AlGa3As3Sb in Cm was studied in hybrid DFT (HSE06), where its energy of mixing from Ga4As3Sb and Al4As3Sb in the Pm structure equals 1.609 meV/atom.